GGA-PBEsol run on Sc₅Al₃ (space group P6₃/mcm, No. 193) finished: formation energy = -0.30 eV/atom
r2SCAN+rVV10 run on Sr3SnTe4 (space group R3m) finished: density = 5.07 g/cm³, energy above competing phases = 13 meV/atom, cohesive energy = 4.00 eV/atom
HSE06 with spin-orbit coupling where it matters, at 300 K run on monoclinic copper germanium sulfide, carriers: holes finished: density-of-states mass of the holes in HSE06 = 1.19 mₑ
RPA on RPBE's orbitals, for r2SCAN's lowest face run on CuAlHf2N4 (space group P3m1) finished: surface energy by the RPA = 1.82 J/m²
HSEsol run on Sr₈CuIn₁₄SbSe₁₆S₁₆ (space group Pm, No. 6) finished: net magnetic moment = 0.00 μB/atom
r²SCAN run on BaCa₈La₂Y₂Hf₁₆Cu₆Te₁₃ (space group P4/mmm, No. 123) finished: net magnetic moment = 0.00 μB/atom
r2SCAN+rVV10 run on La4Pd2ThTe8 (space group P2) finished: net magnetic moment = 0.00 μB/atom
HSE run on NaCaAlTeO₆ (space group R3, No. 146) finished: formation energy = -2.13 eV/atom
r2SCAN+rVV10 run on Zr₂In₂Si₃Te (space group P2₁/m, No. 11) finished: formation energy = -0.58 eV/atom
r²SCAN run on WP₆O₉ (space group P6₃/mmc, No. 194) finished: density = 4.10 g/cm³, energy above competing phases = 75 meV/atom, cohesive energy = 5.05 eV/atom
band alignment (HSE06, as a correction to r2SCAN+rVV10) run on LiTlBa₂Mg₄W₂O₈(PO₄)₄ (space group C2, No. 5), (001) face, against: water finished: margin for making hydrogen at pH 7 by HSE06 = -2.48 eV, margin for making oxygen at pH 7 by HSE06 = 5.30 eV, limiting margin for splitting neutral water by HSE06 = -2.48 eV
r²SCAN run on CuScTi₂S₆ (space group I4₁/amd, No. 141) finished: volume = 19.3 Å³/atom